SiF₄ adsorbed on freestanding graphene, associative (non-dissociative) adsorption at 0.77 nm⁻²
functional: r²SCAN+rVV10
closest nonbonded contact between adsorbate Si and surface C: 3.52 Å
largest change in Si-F bond length on adsorption: 0.001 Å